{"formula": "Al5Co4Pd", "sg": "P4/mmm, tetragonal", "case": "(1 0 1) surface, 8.3 Å film", "xc": "r2SCAN", "surface energy [J/m²]": 2.38}
{"formula": "NiAu5", "case": "(100) film, about 13 Å thick ({100} on the underlying tetragonal axes), with Ag for the outermost Au", "xc": "LDA", "calculated band gap [eV]": 0.00}
{"formula": "Ag2HgSeSiTe3", "sg": "Cm, monoclinic", "case": "(0 1 0) surface, 8.8 Å film", "xc": "HSE06", "calculated smallest direct gap [eV]": 2.070}
{"formula": "As3Ga4In3P4", "sg": "R3m, rhombohedral", "case": "neutral Ga monovacancy (next to 4 As), 42-atom cell", "xc": "HSE06", "remark": "doubtful", "net spin moment of the cell [μB]": 0.500, "largest spin moment on one atom [μB]": 0.067}
{"formula": "AlHfNi", "sg": "P-62m, hexagonal", "case": "substitutional Fe impurity at the Ni site (6-fold site), 1 in 9", "xc": "r2SCAN", "substitution energy [eV]": 1.56}
{"formula": "Ag3Au4La2", "sg": "Fmmm, orthorhombic", "case": "(0 0 1) surface, 7.2 Å film", "xc": "PBEsol", "remark": "doubtful", "density of states within about 0.2 eV of the Fermi level [states/eV per atom]": 0.518}
{"formula": "C2CaRu2", "sg": "I4/mmm, tetragonal", "case": "(1 0 0) surface, 7.5 Å film", "xc": "HSE06", "calculated band gap [eV]": 0.00}
{"formula": "AgCo2Sc5", "sg": "Fmmm, orthorhombic", "case": "substitutional Cd impurity at the Ag site, 1 in 4", "xc": "HSE06", "substitution energy [eV]": 0.12}